Q: What does r²SCAN give for an O atom (bonded to 1 In and 2 Ga; 3.44 Å from the defect) at an O vacancy holding two H (charge +2; as one H on metal and a hydroxyl; the missing O was bonded to 2 In and 2 Zn; nearest metals Zn at 1.7 Å, Zn at 1.9 Å, In at 2.9 Å, In at 3.4 Å and Ga at 3.5 Å) in InGaZnO4 (amorphous, quench rate = 270 K/ps) (remark: not checked against measurements; a learned potential made the glass; includes a lasting rearrangement of the glass; without the cell's charged background, about 0.2 eV higher per unit of positive charge; with the core hole its sign may differ)?
A: The O 1s BE shift (initial state only) vs. mean O BE of the defect-free film is -0.12 eV and the O 1s binding energy shift in the initial-state approximation, relative to the same atom without the defect is 0.11 eV.